Computed values

crystal & symmetry & case & method & remark & specific surface energy [J/m²] \\
\hline
LaNiBi & F-43m & (110) surface, 4.7 Å film & rMS-RPBEl & doubtful: it includes the strain energy of another functional's geometry & 0.8 \\
Y2IrGa3 & P63/mmc & (10-10) surface, 14.1 Å film & MACE-MPA-0 (machine-learned potential) & - & 1.1 \\
SrRuRhSi$_2$(100) slab & I-4m2 & 4.2 Å film & DFT-PBEsol & - & 1.8 \\
Sc$_2$Te$_3$(001) slab & Fddd & 12.2 Å film & r²SCAN+rVV10+SOC & doubtful: it includes the strain energy of another functional's geometry & 0.5 \\
Y$_3$GaSe$_2$(010) slab & Immm & 5.7 Å film & DFT-PBEsol & - & 0.8 \\
Sr$_2$CaGa$_2$Ge$_2$(010) slab & Immm & 9.2 Å film & PET-OMat-S (machine-learned potential) & - & 0.6 \\
Ga3P2As & C2/m & (100) surface, 11.8 Å film & DFT (r2SCAN) & - & 0.8 \\
Y$_3$RuAu$_2$(110) slab & P4/mmm & 9.8 Å film & DFT (r2SCAN) & - & 1.2 \\
Sc$_5$CuZn$_4$(101) slab & P4/mmm & 9.6 Å film & DFT (r2SCAN) & - & 1.7 \\
Rh$_2$NiZn$_3$(10-10) slab & P-3m1 & 10.8 Å film & hybrid DFT (HSE06) & doubtful: it includes the strain energy of another functional's geometry & 2.0 \\
Cs$_2$AgAuTe$_2$(11-20) slab & P-6m2 & 9.5 Å film & revTPSS & doubtful: it includes the strain energy of another functional's geometry & 0.2 \\
Y$_5$AuSe$_4$(100) slab & I4/m & 18.1 Å film & hybrid DFT (HSE06) & doubtful: it includes the strain energy of another functional's geometry & 1.0 \\